{"compound": "GaAlS₃", "space_group": "Cc", "method": "r²SCAN", "modulus of elasticity in shear [GPa]": 27, "Young's modulus E [GPa]": 64}
{"compound": "BaBe₄O₅", "space_group": "C2", "method": "r²SCAN", "modulus of elasticity in shear [GPa]": 86, "Young's modulus E [GPa]": 217}
{"compound": "Cd4Fe6Te13", "space_group": "I-43m", "method": "r²SCAN", "modulus of elasticity in shear [GPa]": 7, "Young's modulus E [GPa]": 21}
{"compound": "Ni₆O₅F₂", "space_group": "R3̄m", "method": "r²SCAN+U+rVV10", "modulus of elasticity in shear [GPa]": 57, "Young's modulus E [GPa]": 147}
{"compound": "TiCrMnC", "space_group": "P4/nmm", "method": "PBEsol", "modulus of elasticity in shear [GPa]": 129, "Young's modulus E [GPa]": 322}
{"compound": "Fe2W2O9", "space_group": "R-3c", "method": "r²SCAN+U", "modulus of elasticity in shear [GPa]": 108, "Young's modulus E [GPa]": 272}
{"compound": "CrMn3Al2B4", "space_group": "Pmm2", "method": "PBEsol", "modulus of elasticity in shear [GPa]": 170, "Young's modulus E [GPa]": 413}
{"compound": "Ni₂O₃", "space_group": "R3̄c", "method": "r²SCAN+U", "modulus of elasticity in shear [GPa]": 81, "Young's modulus E [GPa]": 214}
{"compound": "Na₂TeI₆", "space_group": "P3̄1m", "method": "r²SCAN+rVV10", "modulus of elasticity in shear [GPa]": 8, "Young's modulus E [GPa]": 20}
{"compound": "FeRhIn6", "space_group": "Pmn21", "method": "r²SCAN", "modulus of elasticity in shear [GPa]": 44, "Young's modulus E [GPa]": 110}
{"compound": "Mn₂P", "space_group": "P4/nmm", "method": "r²SCAN", "modulus of elasticity in shear [GPa]": 82, "Young's modulus E [GPa]": 201}
{"compound": "FeInO₃", "space_group": "R3m", "method": "r²SCAN+U", "modulus of elasticity in shear [GPa]": 72, "Young's modulus E [GPa]": 191}
{"compound": "V2Mn", "space_group": "I4/mmm", "method": "r²SCAN", "modulus of elasticity in shear [GPa]": 100, "Young's modulus E [GPa]": 214}
{"compound": "Cs3MnI5", "space_group": "I4/mcm", "method": "r²SCAN+U+rVV10", "modulus of elasticity in shear [GPa]": 7, "Young's modulus E [GPa]": 17}
{"compound": "Rb₇Mn₂I₁₁", "space_group": "C2", "method": "r²SCAN+U+rVV10", "modulus of elasticity in shear [GPa]": 6, "Young's modulus E [GPa]": 15}
{"compound": "ScHf₅Nb₂Mn₈Fe₃", "space_group": "P6̄m2", "method": "r²SCAN", "modulus of elasticity in shear [GPa]": 76, "Young's modulus E [GPa]": 182}